| Formula | Functional | B-Br distance (new bond in the first product) [Å] | B-Br Mayer bond order (new bond in the first product) | Hirshfeld charge on the B in the first product [e] | H-C distance (new bond in the second product) [Å] | H-C Mayer bond order (new bond in the second product) |
|---|---|---|---|---|---|---|
| the gas-phase protolysis B(CH3)3 + HBr → BBr(CH3)2 + CH4 | ωB97X-D3(BJ) | 1.94 | 1.27 | 0.18 | 1.10 | 1.00 |